First-principles data

| compound | method | remark | static dielectric constant ε_0 |
|---|---|---|---|
| non-crystalline Si0.52Ca0.48O0.87N0.43 | DFT-r2SCAN | a learned potential made the glass | 11.4 |